Computed values

HSE run on monoclinic KVB2O6 (space group Cc) finished: calculated minimum direct band gap = 4.04 eV
r2SCAN+U run on rhombohedral V2Si3O11 (space group R3m) finished: calculated density = 2.04 g/cc, E_hull (compound itself excluded from the hull) = 80 meV atom⁻¹
GGA-PBE run on rhombohedral Te (space group R-3m) finished: total magnetic moment per atom = 0.00 μB per atom
r²SCAN run on half-Heusler ZrPtSn finished: calculated density = 10.37 g/cc, E_hull (compound itself excluded from the hull) = -267 meV atom⁻¹, cohesive energy = 6.03 eV atom⁻¹